Simulation summary

Calculations on Er₂Ir₃Mn (space group P6₃/mmc) with r²SCAN yield a mass per unit volume of 15.38 g/cm^3, an energy above the lowest-energy combination of other phases of -39 meV/atom and a Fermi-level density of states of 0.64 per eV per atom.

Calculations on HgTeSe2 (space group P21/c) with r²SCAN+rVV10 yield a mass per unit volume of 6.97 g/cm^3, an energy above the lowest-energy combination of other phases of 51 meV/atom and an atomisation energy per atom of 2.25 eV atom⁻¹.

With r²SCAN, we obtain for Mg2VN3 (space group Cmc21) a mass per unit volume of 3.27 g/cm^3 and an atomisation energy per atom of 4.90 eV atom⁻¹.

With r²SCAN, we obtain for CaPtSi₃ (space group I4mm) a mass per unit volume of 6.04 g/cm^3, an energy above the lowest-energy combination of other phases of 14 meV/atom, an atomisation energy per atom of 5.03 eV atom⁻¹ and a Fermi-level density of states of 0.27 per eV per atom.

With r²SCAN, we obtain for Ta₂W₅ (space group R3̄m) a mass per unit volume of 18.56 g/cm^3, an energy above the lowest-energy combination of other phases of 3 meV/atom, an atomisation energy per atom of 8.06 eV atom⁻¹ and a Fermi-level density of states of 0.35 per eV per atom.

With r²SCAN, we obtain for NbSeTa (space group P4/nmm) a mass per unit volume of 10.05 g/cm^3, an energy above the lowest-energy combination of other phases of -4 meV/atom, an atomisation energy per atom of 6.25 eV atom⁻¹ and a Fermi-level density of states of 0.62 per eV per atom.

Calculations on AcTe2S (space group Cmcm) with r²SCAN yield a mass per unit volume of 6.84 g/cm^3, an energy above the lowest-energy combination of other phases of -18 meV/atom, an atomisation energy per atom of 4.26 eV atom⁻¹ and a Fermi-level density of states of 0.16 per eV per atom.

Calculations on Sr23PtNb4O32 (space group Amm2) with r²SCAN yield a mass per unit volume of 4.94 g/cm^3 and an atomisation energy per atom of 5.63 eV atom⁻¹.

Calculations on Zn2InPN4 (space group Pc) with r²SCAN yield a mass per unit volume of 5.97 g/cm^3 and an atomisation energy per atom of 3.93 eV atom⁻¹.

Calculations on CsCl-type GaNi with r²SCAN yield a mass per unit volume of 8.95 g/cm^3, an energy above the lowest-energy combination of other phases of 41 meV/atom, an atomisation energy per atom of 4.11 eV atom⁻¹ and a Fermi-level density of states of 0.40 per eV per atom.

Calculations on NbSe (space group P63/mmc) with r²SCAN+rVV10 yield a mass per unit volume of 8.08 g/cm^3, an energy above the lowest-energy combination of other phases of 212 meV/atom, an atomisation energy per atom of 5.44 eV atom⁻¹ and a Fermi-level density of states of 0.75 per eV per atom.

Calculations on CuGaHg₂Se₄ (space group I4̄) with r²SCAN+rVV10 yield a mass per unit volume of 7.06 g/cm^3, an energy above the lowest-energy combination of other phases of 10 meV/atom and an atomisation energy per atom of 2.81 eV atom⁻¹.

With r²SCAN+U, we obtain for h-InMnO₃ (space group P6₃cm) a mass per unit volume of 6.25 g/cm^3 and an energy above the lowest-energy combination of other phases of 0 meV/atom.

With r²SCAN, we obtain for N₆ScTi₄ (space group C2/m) a mass per unit volume of 4.63 g/cm^3, an energy above the lowest-energy combination of other phases of 64 meV/atom, an atomisation energy per atom of 6.46 eV atom⁻¹ and a Fermi-level density of states of 0.21 per eV per atom.

With r²SCAN+U+rVV10, we obtain for NiS2O6F2 (space group P-3) a mass per unit volume of 3.08 g/cm^3 and an energy above the lowest-energy combination of other phases of -45 meV/atom.

With r²SCAN+rVV10, we obtain for Ta2Pd3Se8 (space group Pbam) a mass per unit volume of 7.48 g/cm^3, an energy above the lowest-energy combination of other phases of -40 meV/atom and an atomisation energy per atom of 4.67 eV atom⁻¹.